Computed values

* Sc₂PtGa₃ intermetallic (space group P3m1): DFT (PBEsol) volume 17.4 Å³/atom